monoclinic In6P4SbAs [Pm] was studied in PET-OMat-S (machine-learned potential), where its Hill shear modulus equals 27.57 GPa, its Hill Young's modulus E_H equals 70.07 GPa, its maximum phonon frequency at Γ (simulation cell) equals 307.1 1/cm, its alloy formation enthalpy from the Pmm2 parent compounds In3P2As and In3P2Sb equals 1.236 meV atom⁻¹, its Hill-averaged Poisson ratio equals 0.271 and its calculated Vickers hardness (empirical relation) equals 4.163 GPa. AuCu2Zn [F222] was studied in PET-MAD-S 1.6 (machine-learned potential), where its Hill shear modulus equals 44.48 GPa, its Hill Young's modulus E_H equals 119.4 GPa, its elastic stiffness coefficient c11 equals 159.6 GPa, its elastic stiffness coefficient c12 equals 108.7 GPa, its elastic stiffness coefficient c13 equals 109.1 GPa and its elastic stiffness coefficient c33 equals 164.9 GPa. Within PET-OMAD-S (machine-learned potential), tetragonal AlRh5Ti4 [P4/mmm] is found to have a Hill shear modulus of 61.82 GPa, a Hill Young's modulus E_H of 167.5 GPa, an elastic stiffness coefficient c11 of 285.7 GPa, an elastic stiffness coefficient c12 of 120.3 GPa, an elastic stiffness coefficient c13 of 169.6 GPa and an elastic stiffness coefficient c33 of 244.2 GPa. tetragonal ScCaSe2 [P4/mmm] was studied in MACE-MPA-0 (machine-learned potential), where its Hill shear modulus equals 38.07 GPa, its Hill Young's modulus E_H equals 94.03 GPa, its elastic stiffness coefficient c11 equals 106.5 GPa, its elastic stiffness coefficient c12 equals 54.22 GPa, its elastic stiffness coefficient c13 equals 18.86 GPa and its elastic stiffness coefficient c33 equals 135.8 GPa. Within PET-OMat-S (machine-learned potential), hexagonal BiInAu [P6_3mc] is found to have a Hill shear modulus of 11.17 GPa, a Hill Young's modulus E_H of 31.23 GPa, an elastic stiffness coefficient c11 of 78.65 GPa, an elastic stiffness coefficient c12 of 54.23 GPa, an elastic stiffness coefficient c13 of 39.07 GPa and an elastic stiffness coefficient c33 of 53.87 GPa. triclinic LaCsTeS [P1] was studied in PET-OMAD-S (machine-learned potential), where its Hill shear modulus equals 13.42 GPa, its Hill Young's modulus E_H equals 34.67 GPa, its maximum phonon frequency at Γ (simulation cell) equals 218.5 1/cm, its alloy formation enthalpy from the R-3m parent compounds CsLaS2 and CsLaTe2 equals -11.38 meV atom⁻¹, its Hill-averaged Poisson ratio equals 0.291 and its longitudinal sound velocity v_l (polycrystalline) equals 3.053 km/s. AlHf2N MAX phase was studied in PET-OMat-S (machine-learned potential), where its Hill shear modulus equals 97.98 GPa, its Hill Young's modulus E_H equals 241.8 GPa, its elastic stiffness coefficient c11 equals 277.2 GPa, its elastic stiffness coefficient c12 equals 74.12 GPa, its elastic stiffness coefficient c13 equals 100.0 GPa and its elastic stiffness coefficient c33 equals 258.6 GPa. Within PET-MAD-S 1.6 (machine-learned potential), monoclinic AuNa5Br3Cl [Cm] is found to have a Hill shear modulus of 12.45 GPa, a Hill Young's modulus E_H of 31.43 GPa, a maximum phonon frequency at Γ (simulation cell) of 185.7 1/cm, an alloy formation enthalpy from the C2/m parent compounds Na5AuCl4 and Na5AuBr4 of 2.840 meV atom⁻¹, a Hill-averaged Poisson ratio of 0.262 and a longitudinal sound velocity v_l (polycrystalline) of 3.175 km/s. Within PET-OMat-S+D3(BJ) (machine-learned potential), orthorhombic AlSI [Pmn2_1] is found to have a Hill shear modulus of 12.82 GPa, a Hill Young's modulus E_H of 31.09 GPa and a Hill-averaged Poisson ratio of 0.213. monoclinic Bi3AsTe3 [P2_1/m] was studied in PBEsol, where its Hill shear modulus equals 17.21 GPa, its Hill Young's modulus E_H equals 43.63 GPa, its Hill-averaged Poisson ratio equals 0.267, its longitudinal sound velocity v_l (polycrystalline) equals 2.620 km/s, its transverse acoustic velocity v_T in polycrystalline form equals 1.477 km/s and its Debye temperature (elastic) equals 153.1 K. Within PET-MAD-S 1.6 (machine-learned potential), tetragonal ZrSc4N4 [I4/m] is found to have a Hill shear modulus of 137.6 GPa, a Hill Young's modulus E_H of 325.2 GPa, an elastic stiffness coefficient c11 of 356.5 GPa, an elastic stiffness coefficient c12 of 67.41 GPa, an elastic stiffness coefficient c13 of 85.65 GPa and an elastic stiffness coefficient c33 of 343.8 GPa. HfZr2MoC4 [C2/m] was studied in PET-OMat-S (machine-learned potential), where its Hill shear modulus equals 170.6 GPa, its Hill Young's modulus E_H equals 415.7 GPa, its Hill-averaged Poisson ratio equals 0.218, its longitudinal sound velocity v_l (polycrystalline) equals 7.396 km/s, its transverse acoustic velocity v_T in polycrystalline form equals 4.441 km/s and its Debye temperature (elastic) equals 636.8 K. hexagonal CuMgP [P6_3/mmc] was studied in PET-MAD-S 1.6 (machine-learned potential), where its Hill shear modulus equals 24.28 GPa, its Hill Young's modulus E_H equals 66.74 GPa, its elastic stiffness coefficient c11 equals 189.2 GPa, its elastic stiffness coefficient c12 equals 116.4 GPa, its elastic stiffness coefficient c13 equals 34.63 GPa and its elastic stiffness coefficient c33 equals 112.1 GPa. triclinic Pd2SiGe5P4 [P1] was studied in PET-MAD-S 1.6 (machine-learned potential), where its Hill shear modulus equals 53.13 GPa, its Hill Young's modulus E_H equals 133.7 GPa, its maximum phonon frequency at Γ (simulation cell) equals 382.6 1/cm, its alloy formation enthalpy from the P1 parent compounds PdSi3P2 and PdGe3P2 equals 16.16 meV atom⁻¹, its Hill-averaged Poisson ratio equals 0.258 and its longitudinal sound velocity v_l (polycrystalline) equals 5.472 km/s. monoclinic Ag6RbCsTe2S2 [Cm] was studied in MACE-MPA-0 (machine-learned potential), where its Hill shear modulus equals 6.28 GPa, its Hill Young's modulus E_H equals 16.13 GPa, its maximum phonon frequency at Γ (simulation cell) equals 316.8 1/cm, its alloy formation enthalpy from the C2/m parent compounds CsRbAg6Te4 and CsRbAg6S4 equals 5.339 meV atom⁻¹, its Hill-averaged Poisson ratio equals 0.284 and its longitudinal sound velocity v_l (polycrystalline) equals 2.127 km/s. Within MACE-MPA-0 (machine-learned potential), BaSrNH [Cm] is found to have a Hill shear modulus of 16.82 GPa, a Hill Young's modulus E_H of 44.47 GPa, a maximum phonon frequency at Γ (simulation cell) of 645.6 1/cm, an alloy formation enthalpy from the P-3m1 parent compounds Ba2NH and Sr2NH of 12.14 meV atom⁻¹, a Hill-averaged Poisson ratio of 0.322 and a longitudinal sound velocity v_l (polycrystalline) of 3.794 km/s.